DFT results

* TiSi₂ (titanium silicide) in No. 70, (010) cleavage, C54 structure, axes b < a < c, cut between atomic planes 1.20 Å apart, with Ti and Si outermost on both sides: r²SCAN+rVV10 on r²SCAN geometries (remark: not checked against measurements) work of cleavage into two relaxed (1×1) surfaces 4.79 J m⁻², ideal work of separation W_sep to create two unrelaxed surfaces 5.07 J m⁻², σ_max of the rigid traction–separation curve (estimated at the r²SCAN peak position) 33.6 GPa
* Cu in No. 225, (110) cleavage through a layer of interstitial H, 2.77 H per nm² or 1 per 4 primitive cells of the plane, neutral cell, cut between atomic planes 1.26 Å apart: RPBE on rescaled r²SCAN geometries (remark: not checked against measurements) relaxed W_sep (total for the two surfaces) 2.40 J m⁻²
* RuAl intermetallic in No. 221, (100) cleavage, cut between atomic planes 1.49 Å apart, with Ru outermost on one side and Al on the other, reconstructed in a cell of 4.22 × 4.22 Å: PBEsol on rescaled r²SCAN geometries (remark: not checked against measurements; may be of another magnetic state) relaxed work of separation W_sep for the lowest-energy structure found with r2SCAN (both surfaces combined) 5.88 J m⁻²
* Co in P63/mmc, cleavage through a sheet of V on Co sites in the (0001) plane, 4.78 V per nm² or 1 per 4 primitive cells of the plane, neutral cell, cut between atomic planes 1.98 Å apart: RPBE on rescaled PBEsol geometries (remark: not checked against measurements) relaxed W_sep (total for the two surfaces) 3.92 J m⁻²
* CeO₂ (cerium oxide) in No. 225, (111) cleavage, fluorite-type structure, cut between atomic planes 1.57 Å apart, with O outermost on both sides: PBEsol on rescaled r²SCAN geometries (remark: not checked against measurements) work of cleavage into two relaxed (1×1) surfaces 1.604 J m⁻², ideal work of separation W_sep to create two unrelaxed surfaces 1.621 J m⁻², σ_max of the rigid traction–separation curve (estimated at the r²SCAN peak position) 14.9 GPa
* Al in No. 225, (111) cleavage through a layer of interstitial H, 4.84 H per nm² or 1 per 3 primitive cells of the plane, neutral cell, cut between atomic planes 2.30 Å apart: r²SCAN (remark: not checked against measurements) relaxed W_sep (total for the two surfaces) 1.429 J m⁻²
* HfSi₂ (hafnium silicide) in No. 63, (010) cleavage, C49 structure, axes c < a < b, cut between atomic planes 1.55 Å apart, with Si outermost on both sides: r²SCAN (remark: not checked against measurements) work of cleavage into two relaxed (1×1) surfaces 3.70 J m⁻², ideal work of separation W_sep to create two unrelaxed surfaces 3.82 J m⁻², critical cleavage stress σ_c for rigid separation 28.8 GPa, opening displacement at peak traction 0.6 Å, rigid W_sep per broken bond 0.53 eV
* Ru in P63/mmc, cleavage through a sheet of Li on Ru sites in the (0001) plane, 3.95 Li per nm² or 1 per 4 primitive cells of the plane, neutral cell, cut between atomic planes 2.13 Å apart: PBEsol on rescaled r²SCAN geometries (remark: not checked against measurements) relaxed W_sep (total for the two surfaces) 5.25 J m⁻²
* SiC in P63mc, cleavage on the (10-10) plane, 4H polytype, cut between atomic planes 0.89 Å apart, with Si and C outermost on both sides: r²SCAN+rVV10 on r²SCAN geometries (remark: not checked against measurements) work of cleavage into two relaxed (1×1) surfaces 6.85 J m⁻², ideal work of separation W_sep to create two unrelaxed surfaces 8.03 J m⁻², σ_max of the rigid traction–separation curve (estimated at the r²SCAN peak position) 57.2 GPa
* L12 Al3Sc(111) / about 5 Å of melt-quenched TaN / L12 Al3Sc(111) junction, the lowest in energy of 3 small samples, listed from the bottom up, close-packed rows parallel, the two leads aligned: GGA-PBEsol (remark: the same calculation in r2SCAN missed its lab check; a learned potential made the glass; the film has reacted with the leads; the parted faces rebuild) relaxed separation work at the cut weakest under rigid separation 2.48 J m⁻²
* Rh in No. 225, cleavage along a (111) plane doped with Be at Rh sites, 4.0 Be per nm² or 1 per 4 primitive cells of the plane, neutral cell, cut between atomic planes 2.19 Å apart: r²SCAN+rVV10 on r²SCAN geometries (remark: not checked against measurements) relaxed W_sep (total for the two surfaces) 5.21 J m⁻²
* BaTiO₃ (barium titanium oxide) in No. 99, (100) cleavage, tetragonal perovskite structure, cut between atomic planes 1.99 Å apart, with Ti and O outermost on one side and Ba and O on the other: r²SCAN+rVV10 on r²SCAN geometries (remark: not checked against measurements; in r2SCAN the structure is unstable, or nearly so, even before it's strained; may depend on the slab's thickness) work of cleavage into two relaxed (1×1) surfaces 2.67 J m⁻², ideal work of separation W_sep to create two unrelaxed surfaces 2.98 J m⁻²